First-principles data

* Hg₂Pb₂SSe₃ (Cm): SCAN+rVV10 (remark: doubtful: it relaxed to a cell whose proportions differ from the given one's by over 8%) calculated smallest valence-to-conduction band gap at the same k-point 0.853 eV
* CdGeN2 (R-3m): optPBE-vdW lowest zone-center optical phonon frequency (negative if imaginary) 76.22 1/cm
* IrO₆RbSb (P312): PBEsol (remark: doubtful) E_form -1.20 eV per atom
* CoFePt₂ (Imm2): r²SCAN N(E) within ~0.2 eV of EF 0.704 states/eV per atom, average electron speed at the Fermi level 3.696 10⁵ m/s, near-EF spin polarization -59.00 %, max. atomic spin moment ms 3.291 Bohr magnetons, orbital magnetic moment μL of the most magnetic species 0.048 Bohr magnetons
* Cl₂CrF (Immm), biaxially strained by +2% in the (001) plane, cell otherwise fixed: DD-r²SCANH calculated energy band gap 4.20 eV
* Al₄IrRh₃ (P4/mmm): r²SCAN E_form -1.14 eV per atom
* Ag3GaTe4 (I-42m): HSE06 N(E) within ~0.2 eV of EF 0.584 states/eV per atom
* HfSe₄Zr (P2/m): HSE06 calculated smallest valence-to-conduction band gap at the same k-point 1.267 eV
* C₁₆H₄Br₄N₄ (P1̄): PET-MAD-S 1.6+D3(BJ) (machine-learned potential) V/N 13.6 Å^3/atom
* MnTiF₆ (manganese fluorotitanate) (R3̄): PBEsol V/N 14.1 Å^3/atom
* C₁₈H₁₂N₄ (P1̄), 0.5 GPa: HISS calculated energy band gap 2.54 eV
* SnSi4C3Ge2 (Imm2), +1% biaxial strain in the (100) plane: r²SCAN+rVV10 V/N 16.2 Å^3/atom
* LaNiO6Br (P312): r²SCAN (remark: not the ground state; doubtful) reciprocal of the direction-averaged inverse hole effective mass 4.038 m_0
* Al₂Se₃ (dialuminum triselenide) (Pna2₁), 1.5 GPa: PBE0 calculated energy band gap 2.56 eV; vs measured: Al2Se3 (α) at ambient pressure: band gap 3.1 eV
* Ru₂WZn (P4/mmm): r²SCAN lowest zone-center optical phonon frequency (negative if imaginary) 111.5 1/cm
* In5PAs4 (I4/mmm): LDA N(E) within ~0.2 eV of EF 0.540 states/eV per atom